- tetragonal LiRuSn$_{4}$ (I4/mcm, no. 140): DFT-r2SCAN magnetic moment per atom 0.00 μB per atom
- MnK2CsH6 (#139): DFT-r2SCAN magnetic moment per atom 0.00 μB per atom